First-principles data

With r2SCAN+rVV10, we obtain for monoclinic Nb2Se3 (10-1) on rhombohedral NiS (11-20) an ideal work of separation (W_sep) of 0.46 J/m², a closest atomic contact across the interface of 2.60 Å and a work function difference (film minus the substrate) of -0.65 eV.
Calculations on trigonal SiO2 (01-11) on cubic CdS (110) with r2SCAN+rVV10 yield an ideal work of separation (W_sep) of 0.44 J/m².
Calculations on Sb (0001) bonded to TiO2 (110) (rutile type) with r2SCAN+rVV10 (remark: this method failed a lab check: a work of adhesion's change between two substrates) yield a separation work of 0.31 J/m², a work of adhesion (capped at twice the metal surface energy) of 0.31 J/m² and an equilibrium contact angle of 89 degrees.
Calculations on P-43m Cu3NbSe4(100) on Pm-3m SrTiO3(100) with r2SCAN+rVV10 yield an ideal work of separation (W_sep) of 0.73 J/m² and an interfacial dipole energy of 0.30 eV.
With r2SCAN+rVV10, we obtain for monoclinic ZnV2O6 (10-1) on low-pressure Mg3BN3 (10-12) an ideal work of separation (W_sep) of 1.62 J/m².
With r2SCAN+rVV10, we obtain for L12 VRh3 (100) on cubic InP (100) (remark: this method failed a lab check: work of separation) an ideal work of separation (W_sep) of 3.36 J/m².
With r2SCAN+rVV10, we obtain for yellow TlI (010) on SiC (111)B [F-43m] an ideal work of separation (W_sep) of 0.63 J/m² and an interfacial dipole energy of -0.66 eV.
With r2SCAN+rVV10, we obtain for R-3c Al6Ge5(11-20) on Fd-3m Si(111) an ideal work of separation (W_sep) of 2.19 J/m² and an interfacial dipole energy of -0.26 eV.